Ge(100)-(2×1) with two H atoms per dimer, one at each end, surface Ge atom (bonded to 3 Ge, and to N of the adsorbate; 0.1 Å above the adsorbate-free surface's top heavy atom) beside the adsorbed product of the step Ge-H* + SiH3(NiPr2) → Ge-NiPr2* + SiH4, surface concentration Γ = 0.78 nm⁻² by PBEsol ΔSCF on r2SCAN+rVV10 geometries (remark: a 3p hole stands in for the 3d one; the product may have lower forms) => Ge 3d5/2 BE (vs. E_vac of the adsorbate-free surface, one-point calibration to experiment) 34.00 eV, Ge 3d5/2 binding energy shift relative to the substrate peak 0.29 eV